Compound & Symmetry & Method & Remark & Formation energy referenced to the P42/mcm phases of Ni$_2$InSn$_3$ and Ni$_2$InBi$_3$ [meV/atom] \\
\hline
tetragonal Ni$_4$In$_2$Sn$_5$Bi & #111 & BEEF-vdW & doubtful: it includes the strain energy of another functional's geometry & 14.97 \\
tetragonal Ni$_2$InSnBi$_2$ & #132 & BEEF-vdW & doubtful: it includes the strain energy of another functional's geometry & 15.61 \\